Computed values

DFT (PBEsol) gives orthorhombic FeNi5 (Cmmm) (remark: without LO-TO splitting) a maximum zone-center phonon frequency (no LO-TO splitting) of 291 1/cm. EAM (force field) gives cubic PtAu (Pm-3m) (remark: without LO-TO splitting) a maximum zone-center phonon frequency (no LO-TO splitting) of 116 1/cm. DFT (r2SCAN) gives In2Ga3AsSb4 (Imm2) (remark: without LO-TO splitting) a maximum zone-center phonon frequency (no LO-TO splitting) of 228 1/cm. DFT (PBEsol) gives orthorhombic Ti2RuSi2 (Immm) (biaxially strained by +1.6% in the (001) plane) (remark: without LO-TO splitting) a maximum zone-center phonon frequency (no LO-TO splitting) of 474 1/cm. PET-OMAD-S (machine-learned potential) gives trigonal SnGe3C2 (P3m1) ((0001) in-plane biaxial strain of +1.6%, no out-of-plane cell relaxation) (remark: without LO-TO splitting) a maximum zone-center phonon frequency (no LO-TO splitting) of 638 1/cm. DFT (PBEsol) gives cubic Sr2LaFeO6 (Fm-3m) (remark: not the ground state; without LO-TO splitting) a maximum zone-center phonon frequency (no LO-TO splitting) of 758 1/cm. DFT (r2SCAN) predicts that tetragonal NbMnGa (I4mm) (remark: doubtful: it relaxed to a cell whose proportions differ from the given one's by over 8%; without LO-TO splitting) has a maximum zone-center phonon frequency (no LO-TO splitting) of 227 1/cm. DFT (PBEsol) predicts that hexagonal Zr3O2S (P63/mmc) (remark: without LO-TO splitting) has a maximum zone-center phonon frequency (no LO-TO splitting) of 445 1/cm. PET-OMat-S (machine-learned potential) gives monoclinic PbCdSn2Te4 (P2/m) ([001] axis strained uniaxially by -0.8%) (remark: without LO-TO splitting) a maximum zone-center phonon frequency (no LO-TO splitting) of 110 1/cm. PET-OMat-S (machine-learned potential) predicts that tetragonal TaZn2Si (P4/mmm) (remark: without LO-TO splitting) has a maximum zone-center phonon frequency (no LO-TO splitting) of 274 1/cm. Stillinger-Weber (force field) gives rhombohedral Zn5S4Se (R3m) (remark: without LO-TO splitting) a maximum zone-center phonon frequency (no LO-TO splitting) of 467 1/cm. hybrid DFT (HSE06) predicts that rhombohedral Cd5SSeTe3 (R3m) ([0001] axis strained uniaxially by +1.6%) (remark: without LO-TO splitting) has a maximum zone-center phonon frequency (no LO-TO splitting) of 266 1/cm. PET-MAD-S 1.6 (machine-learned potential) predicts that monoclinic Ti2TaGeSi5 (C2) (remark: without LO-TO splitting) has a maximum zone-center phonon frequency (no LO-TO splitting) of 374 1/cm. DFT (r2SCAN) predicts that L12 TaIr3 (Pm-3m) (4 GPa) (remark: without LO-TO splitting) has a maximum zone-center phonon frequency (no LO-TO splitting) of 183 1/cm. DFT (r2SCAN) gives cubic MgCd3Se4 (P-43m) (remark: without LO-TO splitting) a maximum zone-center phonon frequency (no LO-TO splitting) of 276 1/cm. HISS gives cubic BaFeO3 (biaxially strained by +1.2% in the (111) plane) (remark: without LO-TO splitting) a maximum zone-center phonon frequency (no LO-TO splitting) of 454 1/cm.